## aqueous oxidation of the Si-B bond of SiH2(OH)-BH3⁻ (a cluster model of boron-doped silicon) by H2O2 with HCl, microsolvated by 3 additional waters, 1 M etchant with its components preassociated, oxidation in a single step
LC-ωPBE-D3(BJ)/SMD//B3LYP-D4 results
remark: this method missed its lab check
Gibbs energy of the reactant complex relative to the separated reactants (25 °C): 4.3 kJ/mol
Gibbs energy of the transition state relative to the separated reactants (Si-O forms, B-O forms, Si-B breaks, O-O breaks and H transfer, 25 °C): 131.8 kJ/mol
Gibbs energy of the product complex relative to the separated reactants (25 °C): -488.3 kJ/mol

## gaseous ZnEt2(NH3), name: amminediethylzinc
binary-encounter-Bethe (BEB) theory on G0W0 levels//ωB97X-D3(BJ) results
remark: not checked against measurements
total electron-impact ionization cross section at 70 eV: 19.2 Å²
total electron-impact ionization cross section at 100 eV: 18.8 Å²
total electron-impact ionization cross section at 200 eV: 15.4 Å²
total electron-impact ionization cross section at 500 eV: 9.46 Å²
total electron-impact ionization cross section at 1000 eV: 5.89 Å²

## Co(CO)3(NO) on the Al/Co-terminated (110) surface of CoAl at an initial CO coverage of 4.4 nm⁻², surface cell area 0.91 nm²
r²SCAN+rVV10//rev-vdW-DF2 results
remark: the same calculation in rev-vdW-DF2 missed its lab check on clean surfaces; the slab's lower magnetic state isn't used
adsorption energy (negative if bound): -3.18 eV

## otherwise clean GaN(10-10), one In in the nearest like top site (not bonded to the site), reaction NH3(g) + CH3* → NH2* + CH4(g) (exchange with a surface group; the molecule's H atom bonds to the surface group's C atom, and the rest of the molecule stays on the surface) at a surface Ga atom, neighbouring N atom carrying H, lateral cell area 1.32 nm²
r²SCAN+rVV10 results
remark: not checked against measurements; a higher saddle may lie on the way; the barrier may be largely the molecule's release from another site; the saddle may be that of another motion
activation barrier (from the adsorbed state): 1.56 eV
transition-state energy (relative to the separated reactants): -0.10 eV
reverse barrier (from an intermediate): 1.42 eV

## ruthenium aluminide (space group Pm-3m), one I atom captured by the Ru monovacancy, I with 7 Ru and 7 Al neighbors, one Al leaving its site to form the antisite Al_Ru, incl. vacancy formation, μ_I from HI consumed and H2 released, μ_Ru from pure Ru
DFT-r2SCAN results
remark: not checked against measurements
solution energy (without zero-point energy): 3.96 eV
solution energy (with zero-point energy): 3.99 eV

## amorphous In-Ga oxide (In:Ga = 2:1), In atom (with a share of the trapped electrons; neighbours O at 2.14, 2.19, 2.23, 2.27 and 2.44 Å; nearest metal Ga at 3.14 Å; 2.06 Å from the defect) at an O vacancy (charge 0; the missing O was bonded to 2 In and 2 Ga; nearest metals Ga at 1.6 Å, In at 2.1 Å, Ga at 2.2 Å, In at 2.4 Å and Ga at 3.4 Å)
HSE06 on r²SCAN geometries results
remark: such values missed their lab check, which had only other elements; a learned potential made the glass; the structure isn't a minimum in HSE06; the sign means little, as η is near 1
quadrupole coupling C_Q of ¹¹⁵In: 122 MHz
field-gradient asymmetry η: 0.92

## amorphous In-Ga oxide (In:Ga = 3:1), O atom (bonded to 3 In; 2.54 Å from the defect) at an O vacancy with one H 2.3 Å away (charge -1; as H on metal; the missing O was bonded to 4 In; the metals nearest to the vacant site are Ga at 1.6 Å, In at 2.2 Å, In at 2.3 Å, In at 2.6 Å and In at 3.7 Å)
LAK on r²SCAN geometries results
remark: such values missed their lab check; a learned potential made the glass; it may ionize in a larger cell; metals trap two of the electrons, and in HSE06 such forms are almost never as stable as charge +1
quadrupole coupling C_Q of ¹⁷O: 4.61 MHz

## 2H-aluminum nitride, magnesium on the aluminum site next to zinc on the aluminum site (Mg_Al–Zn_Al), charge +1, spin 3/2, about C1 symmetry, nucleus: Al with 4 N at 1.87 to 1.91 Å, 1.91 Å from the atom with the most spin
DFT-HSE06 results
remark: the ground state is unsure; the isotropic part lacks core polarization
principal ²⁷Al hyperfine value (smallest in size): -7.31 MHz
principal ²⁷Al hyperfine value (middle in size): -8.55 MHz
principal ²⁷Al hyperfine value (largest in size): -8.61 MHz

## lone Ti adatom at a B-type step edge on the Ti(0001) surface
transition-state theory on r²SCAN+rVV10 with PBEsol's prefactor results
remark: this method missed its lab check on barriers; functionals disagree on its spin; the prefactor is assumed, and may be tenfold off
rate per path of descending the step by exchange (25 °C): 16000 s⁻¹
rate per path of descending the step by exchange (100 °C): 620000 s⁻¹
rate per path of descending the step by exchange (250 °C): 4.1e+07 s⁻¹
rate per path of descending the step by exchange (400 °C): 4.2e+08 s⁻¹

## GeO2 glass, reaction Ge-O + NH3 → Ge-NH2 + H-O of one molecule with one Ge-O bond, one site chosen for a low-lying TS, d(Ge–O) = 1.75 Å, ∠Ge–O–Ge = 160°, 4 O on the attacked Ge, 2 Ge on the leaving O
rev-vdW-DF2 on r²SCAN+rVV10 geometries results
remark: barely checked against measurements; a learned potential made the glass; probably about 0.2 eV too low, to judge by coupled cluster on molecules; the product is barely a minimum
transition-state energy (relative to the free gas and the empty glass): -0.17 eV
activation barrier (from the molecule's lowest state beside the bond): 0.92 eV

## the aqueous half-reaction [VF5(OH)]⁻ + e⁻ ⇌ [VF5(OH)]²⁻
LC-ωPBE-D3(BJ)/SMD//B3LYP-D4 with no outer waters and a literature proton hydration energy results
remark: the same calculation in ωB97M-V/SMD missed its lab check; the method's mean absolute error on like measurements is 0.44 V
standard reduction potential vs SHE: 1.60 V

## Si3Ge (P-4m2) with Te on 3.12% of the Ge sites (3.8×10²⁰ cm⁻³), ordered alloy, periodic array of neutral dopants, at the undoped r2SCAN lattice, no spin-orbit coupling
DFT-r2SCAN results
remark: the same calculation in HSE06 missed its lab check
optical effective mass (undoped host with as many electrons in rigid bands): 0.444 m_e
unscreened plasma energy (undoped host with as many electrons in rigid bands): 1.53 eV

## hexagonal lanthanum(III) oxide (space group P-3m1), hafnium on the lanthanum site next to nitrogen on the oxygen site (Hf_La–N_O), charge +1, spin 1/2, on the O site with 6 La at a mean 2.73 Å, about C1 symmetry, nucleus: La with 6 O at 2.36 to 2.71 Å and 1 N at 2.75 Å, 2.75 Å from the atom with the most spin
r²SCAN on HSE06 geometries results
remark: this charge is never the stable one
net spin on the atom (in its Voronoi cell): -0.003 electrons

## MoHCp(CO)3 adsorbed on Mo(110) precovered with 9.1 CO per nm², surface cell area 1.75 nm²
RPBE//rev-vdW-DF2 results
remark: the same calculation in rev-vdW-DF2 missed its lab check on clean surfaces
adsorption energy (negative if bound): -0.59 eV

## surface Co(CH2CHCH2)(CO)3 splitting into Co(CO)3 and CH2CHCH2, all adsorbed, on Co/Si-terminated CoSi(100) precovered with 5.1 I per nm², surface cell area 1.56 nm²
harmonic transition-state theory on r²SCAN+rVV10//rev-vdW-DF2 results
remark: the same calculation in rev-vdW-DF2 missed its lab check on clean surfaces' barriers; the slab's lower magnetic state isn't used; may be too fast, as any rise to the separated fragments isn't counted
log10 of the forward rate constant in s⁻¹ (200 °C): 2.1
log10 of the forward rate constant in s⁻¹ (300 °C): 3.6
log10 of the forward rate constant in s⁻¹ (400 °C): 4.6

## near-interface interstitial H atom in the pseudomorphic In0.5Ga0.5As-on-InP(001) stack, depth 3.1 Å in In0.5Ga0.5As from interface 1, As-bonded (1) at charge +1, Ga-bonded (1) at charge -1
DFT-HSE06 results
remark: one site in one model; one charge is only metastable; its depth differs with its charge; this method missed its lab check; includes rebonding
mass-weighted displacement ΔQ between the charge states (+1/-1): 12.4 amu^½ Å

## reaction Al(CH3CH(CH2)CH3)2Cl* → Al(CH3CH(CH2)CH3)Cl* + CH3CH(CH2)CH3* on Al/Cu-terminated θ-CuAl2(101)
r²SCAN+rVV10//rev-vdW-DF2 results
remark: the same calculation in rev-vdW-DF2 missed its lab check
activation barrier from the adsorbed reactant: 0.33 eV
energy of the transition state relative to the gas-phase reactant: -1.41 eV

## reaction RuCp2* → Ru(Cp)* + (Cp)* on Ru(10-15) precovered with 8.9 NH per nm², surface cell area 1.69 nm²
rev-vdW-DF2 results
remark: this method missed its lab check on clean surfaces' barriers
activation barrier from the adsorbed reactant: 1.38 eV
energy of the transition state relative to the gas-phase reactant: 0.55 eV

## amorphous GaF3, ligand transfer F* + Si(CH3)4 → CH3* + SiF(CH3)3, which hands CH3 to a top Ga atom (originally bonded to 5 F), 1.39 nm² cell
rev-vdW-DF2//r²SCAN+rVV10 results
remark: r2SCAN+rVV10 missed its lab check on barriers; one site of one small amorphous model; the product has a lower form
overall barrier (largest rise from any state to a later one, desorption included): 1.08 eV

## neutral Si–O bond hydrolysis in Si(OH)2F–OSiH3 (SiO2 cluster model) in water, model with 4 extra explicit waters, reacting associatively in pure water
LC-ωPBE-D3(BJ)/SMD//B3LYP-D4 results
remark: this method missed its lab check; the change with temperature is unreliable
log10 of the Eyring rate per bond in s⁻¹ (80 °C, in pure water): 2.8
log10 of the Eyring rate per bond in s⁻¹ (160 °C, in pure water): 2.6

## amorphous Sc2O3, one H2 molecule, at one cell's lowest site, centred 2.25 Å from the nearest atom of the undisturbed glass, closest contact H to O 2.06 Å
PBE0-D3(BJ) on r²SCAN+rVV10 geometries results
remark: not checked against measurements; a learned potential made the glass; for the intact gas, which may also react with the glass
solution energy (from the free gas, negative if bound): 0.04 eV

## amorphous InGaZnO_x (In/Ga/Zn molar ratio 1/1/2), O atom (bonded to 2 In and 1 Ga; 2.80 Å from the defect) at an O vacancy holding one H (charge -1; as H on metal; the missing O was bonded to 2 In and 2 Zn; nearest metals Zn at 1.9 Å, In at 2.1 Å, Zn at 2.7 Å, In at 3.0 Å and Ga at 3.2 Å)
DFT-r2SCAN results
remark: not checked against measurements; a learned potential made the glass; metals trap two of the electrons, and in HSE06 such forms are almost never as stable as charge +1; without the cell's charged background, about 0.2 eV higher per unit of positive charge; with the core hole its sign may differ
initial-state O 1s binding-energy shift (relative to its element's mean in the defect-free film): 0.15 eV
initial-state O 1s binding-energy shift (relative to the same atom without the defect): 0.36 eV

## Si2N2O-on-silicon system with (001) substrate orientation, Si atom (bonded to 2 O at 1.62 to 1.66 Å, 1 N at 1.73 Å and 1 Si at 2.59 Å; 1.3 Å from the defect's centre; 3.3 Å into the amorphous Si2N2O from the interface) at an O vacancy (charge 0; 2.8 Å into the amorphous Si2N2O from the interface) in a stack
PBEsol ΔSCF on HSE06 geometries results
remark: atoms' shifts narrowly missed their lab check; one small model of the interface; the frozen core made Si's shifts 12% too large in test molecules; includes this model's interface dipole
core-level Si 2p binding-energy shift (relative to the mean line inside the Si without the defect): 2.24 eV
initial-state part of the Si 2p shift (relative to the mean line inside the Si without the defect): 1.12 eV
final-state (screening) part of the Si 2p shift (relative to the mean line inside the Si without the defect): 1.12 eV

## indium interstitial in amorphous CaMgSi2O6, charge state +2, E_F at midgap, averaged over the lowest-energy site of each cell
r²SCAN+rVV10 on r²SCAN geometries results
remark: not checked against measurements; a learned potential made the glass
solution energy (against bulk In): 1.19 eV
solution energy (against a free In atom): -1.46 eV